La₄NiIn (C2/c) / r²SCAN / ΔHf: -0.30 eV atom⁻¹
Ba₂Pt₃ZnSi₄ (P4̄m2) / r²SCAN / ΔHf: -0.74 eV atom⁻¹
Y2Bi (P4/nmm) / r²SCAN+rVV10 / ΔHf: -0.79 eV atom⁻¹
La₅AgZn₄ (P4/mmm) / r²SCAN / ΔHf: -0.32 eV atom⁻¹
antimonselite (Sb₂Se₃) / r²SCAN+rVV10 / ΔHf: -0.22 eV atom⁻¹; vs observed: formation enthalpy = -127.6 kJ/mol (orthorhombic, 298 K)
CsRbPb₂Sb₂ (P3m1) / r²SCAN+rVV10 / ΔHf: -0.43 eV atom⁻¹
Ca₅Mg₂Ga₂ (Cmce) / r²SCAN / ΔHf: -0.20 eV atom⁻¹
C₂₄H₂₄FeN₆O₂Se₂ (P1̄) / r²SCAN+rVV10 / ΔHf: -0.07 eV atom⁻¹